Calculated properties

Compound & System & Functional & Remark & Transition-state energy referenced to the vapour-phase reactant [eV] \\
\hline
reaction Mo(N(CH3)2)4* → Mo(N(CH3)2)3* + N(CH3)2* on Si-terminated tetragonal MoSi2(112) precovered with 6.1 Cl per nm² & A = 1.65 nm² & rev-vdW-DF2 & this method missed its lab check on clean surfaces' barriers; the surface itself rearranges; the layer rearranges into a higher form than its reference, and a lower one may exist; the search may have missed a lower arrangement of the layer; may include a further rebuilding of the surface; any barrier to entering the layer is left out & 0.04 \\
AlF$_{2}$I(a) → AlF$_{2}$(a) + I(a) on IrAl(110)-Al/Ir & - & rev-vdW-DF2 & this method missed its lab check; DFT didn't follow the whole path & -2.60 \\